{"compound": "chalcopyrite CuInTe₂", "system": "Rh_{In} center, 1 out of 8", "method": "r²SCAN", "mean distance from the doped site to its 4 nearest neighbours [Å]": 2.580, "change in volume per atom [%]": -2.604}
{"compound": "BaLaO", "space_group": "P4/nmm, #129", "system": "Se_{O} center, 1 out of 8", "method": "r²SCAN", "remark": "doubtful: the cells may differ in a second way, such as a distortion that only some of them made, so their differences needn't come from the stated change", "mean distance from the doped site to its 4 nearest neighbours [Å]": 3.229}